DFT results

When tetragonal TiPtPdAu [I-4m2, #119] is calculated with PBEsol, the volume is 15.2 A^3/atom. When rhombohedral KCrSeTe [R3m, #160] is calculated with PBEsol, the volume is 25.4 A^3/atom. When orthorhombic Cu₅AuAg₂In₆Sn₂ [Fmm2, #42] is calculated with PET-MAD-S 1.6 (machine-learned potential), the Voigt–Reuss–Hill shear modulus is 18.82 GPa, the polycrystalline Young's modulus (Hill) is 51.89 GPa, the highest Γ-point phonon frequency of the simulation cell is 198.7 cm^-1, the ΔE_mix vs. Pmm2 Au₃AgIn₃Sn and Pmm2 Cu₃AgIn₃Sn is 7.619 meV/atom, the Poisson's ratio ν_H in the Hill approximation is 0.378 and the polycrystalline longitudinal sound velocity is 3.264 km/s. We ran HSE06 on orthorhombic V₅Al [Cmmm, #65] and found that its formation energy from the elements is -0.17 eV atom⁻¹. When a (110)-oriented B2 OsAl surface (6.4 Å film) is calculated with r2SCAN, the workfunction is 4.87 eV. We ran PET-OMAD-S (machine-learned potential) on hexagonal Ca₃IrAl₃Si₂ [P-62m, #189] and found that its elastic stiffness coefficient c44 is 77.81 GPa, its Poisson's ratio ν_H in the Hill approximation is 0.192, its polycrystalline longitudinal sound velocity is 6.013 km/s, its shear sound speed (polycrystalline) is 3.711 km/s and its elastic Debye temperature θ_D is 454.1 K. We ran PBEsol on a film, in (110) orientation, of Co₅Pt₄ (about 11 Å thick ({100} on the underlying cubic axes), with Fe for the outermost Co) and found that its magnetic moment per atom is 1.30 μB per atom. We ran r2SCAN on a (11-20)-oriented rhombohedral Sc₂Zr₃Zn₂ surface [R3m, #160] (7.2 Å film) and found that its E_surf is 1.57 J/m^2.